Simulation summary

1. GaAs(100)-(2×2), ending in As-S pairs, recoil ejection of S from the surface, kick along the outward normal to the S atom, which has 2 S-Ga and 1 S-As bonds to the surface and lies 0.35 Å below the highest atom, 1.28 nm² cell at 0 K, one trajectory after a recoil of 7.263 eV: r2SCAN molecular dynamics force pulling the S atom back toward the surface at 8.2 fs 2.09 eV/Å, force pulling the S atom back toward the surface at 17.11 fs 3.09 eV/Å, force pulling the S atom back toward the surface at 25.59 fs 3.26 eV/Å, force pulling the S atom back toward the surface at 37.97 fs 2.45 eV/Å, force pulling the S atom back toward the surface at 53.56 fs 0.87 eV/Å, force pulling the S atom back toward the surface at 71.24 fs 0.64 eV/Å
2. oxygen-modified monolayer MoS₂ with 5.7 O per nm², recoil ejection of S from the surface, kick along the outward normal to the S atom, which has 2 S-Mo and 1 S-S bonds to the surface and lies 4.55 Å below the highest atom, 1.40 nm² cell at 0 K, one trajectory after a recoil of 6.802 eV: r2SCAN molecular dynamics force pulling the S atom back toward the surface at 96.85 fs 0.10 eV/Å, force pulling the S atom back toward the surface at 117.7 fs 0.08 eV/Å, force pulling the S atom back toward the surface at 138.7 fs 0.05 eV/Å